compound & symmetry & case & theory & remark & result \\
\hline
Pd$_{3}$Ag$_{2}$Hg$_{4}$ & Fmm2 & - & GGA-PBEsol & - & mean atomic volume 17.6 Å³ per atom \\
Sc3CoCu2 & Cmmm & - & GGA-PBEsol & - & cell length a 4.522 Å; lattice constant b 13.44 Å; length of lattice vector c 3.132 Å; crystal density 5.600 g cm⁻³; mean nearest-neighbor separation 2.694 Å; shortest interatomic distance 2.650 Å \\
Ba2Ga3Si & P-6m2 & Cu substituting for Si, 1 in 4 & r²SCAN & - & cell length a 4.351 Å; length of lattice vector c 10.23 Å; average distance from the dopant site to its 3 nearest neighbors 2.433 Å; change in average atomic volume 0.437 % \\
VNbNa$_{2}$S$_{4}$ & P$\bar{6}$m2 & Hf incorporated on the vanadium sublattice ($\mathrm{Hf_{V}}$), on 1 of 4 sublattice sites & PBEsol+DMFT & doubtful: differences from other cells or methods may come from unequal k-meshes, smearings or other settings & largest screened d-shell local moment in the paramagnetic phase 0.691 μ_B; maximum equal-time d-shell moment 1.979 μ_B \\
TlNa$_{2}$As & P2$_{1}$/m & Li incorporated on the Na sublattice ($\mathrm{Li_{Na}}$) (next to 4 As, 5 Na and 3 Tl), on 1 of 24 sublattice sites & r2SCANh & - & calculated widest gap in the density of states around E$_{F}$ 0.915 eV; calculated energy of the lowest unoccupied state relative to the highest occupied state 0.915 eV \\
Mg5Si3 & I4/mcm & Zn substituting for Mg (5-fold site), 1 in 40 & GGA-PBEsol & doubtful: the result may have an error that comes from the set-up or the analysis & average distance from the dopant site to its 5 nearest neighbors 2.732 Å \\
BaPt2As2 & I4/mmm & - & MACE-MPA-0 (machine-learned potential) & - & formation energy -0.77 eV atom⁻¹ \\
Cu$_{4}$Ge$_{2}$SeS$_{5}$ & P1 & - & GGA-PBEsol & - & formation energy -0.34 eV atom⁻¹ \\
Hf$_{2}$Sc$_{2}$N$_{3}$ & C2/m & (1 1 0)-oriented surface, 9.1-Å-thick slab & r²SCAN & - & mean nearest-neighbor separation 2.136 Å; separation of the film's two opposite outermost atomic planes 8.078 Å; shortest interatomic distance 2.036 Å \\
Ga$_{4}$In$_{3}$AsSb$_{6}$ & Cm & neutral antisite In on the Sb sublattice ($\mathrm{In_{Sb}}$) (site 3 of 6), 42 atoms per supercell, pure elements as reference & SevenNet-0 (machine-learned potential) & - & energy of formation 0.69 eV \\
Al$_{2}$Fe$_{6}$B & P$\bar{6}$2m & neutral antisite Al on the Fe sublattice ($\mathrm{Al_{Fe}}$) (14-fold site), 27 atoms per supercell, pure elements as reference & HSE06 & doubtful: it includes the strain energy of another functional's geometry & energy of formation 0.73 eV \\
BiAg$_{2}$BaAs & P4/nmm & - & GGA-PBEsol & - & lowest zone-centre optic mode frequency (negative when imaginary) 26.63 cm-1 \\
PdSrSb & P6$_{3}$/mmc & (11$\bar{2}$0)-oriented surface, 11.2-Å-thick slab & HSE06 & - & calculated band gap 0.00 eV \\
GaCsCl$_{3}$ & P$\bar{1}$ & - & GGA-PBEsol & - & hole conductivity effective mass (directional harmonic mean) 1.889 m₀; G$_{H}$ 2.91 GPa; Young's modulus E in the Hill approximation 7.76 GPa; Voigt-Reuss-Hill Poisson ratio ν$_{VRH}$ 0.332; longitudinal wave velocity of the polycrystalline aggregate 1.960 km/s \\
Fe2Ga2S5 & - & sheet & r²SCAN & doubtful: the cells may be in different spin or electronic states, so their differences needn't come from the stated change & density of electronic states g(E) within roughly 0.4 eV on either side of the Fermi level 0.148 states/eV per atom \\
HfTi2N3 & P4/nmm & C substituting for N (next to 6 Ti), 1 in 24 & r2SCAN+rVV10 & - & substitution energy 1.57 eV \\